formula	symmetry	case	method	minimum B–Ta interatomic distance in charge state -3 [Å]	off-center distance of the B dopant, charge state -3 [Å]
ferroelectric lithium metatantalate	R3c	B at the O position (B_{O})	DD-RSH-CAM	2.07	0.81